GaSnTe (R-3m) | rVV10 (remark: without LO-TO splitting) | top optical phonon 218 cm-1
hexagonal GaMnTiC (P6$_{3}$mc, hexagonal) | DFT-PBEsol (remark: without LO-TO splitting) | top optical phonon 704 cm-1
monoclinic Bi$_{3}$SeS$_{3}$ (P2$_{1}$/m, monoclinic) | DFT-PBEsol (remark: without LO-TO splitting) | top optical phonon 268 cm-1
Ga7Al3 (C2/m) | DFT-PBEsol (remark: without LO-TO splitting) | top optical phonon 225 cm-1
cubic PdMoHf$_{2}$ (Fm-3m, cubic) | DFT-PBEsol (remark: without LO-TO splitting) | top optical phonon 193 cm-1
hexagonal Al$_{3}$In$_{2}$RhY$_{3}$ (P-62m, hexagonal) | PET-MAD-S 1.6 (machine-learned potential) (remark: without LO-TO splitting) | top optical phonon 334 cm-1
trigonal Zn$_{2}$LaBaSi$_{2}$ (P-3m1, trigonal) | MACE-MPA-0 (machine-learned potential) (remark: without LO-TO splitting) | top optical phonon 257 cm-1
monoclinic Zn$_{2}$CdRb$_{2}$O$_{4}$ (C2/m, monoclinic) | MACE-MPA-0 (machine-learned potential) (remark: without LO-TO splitting) | top optical phonon 432 cm-1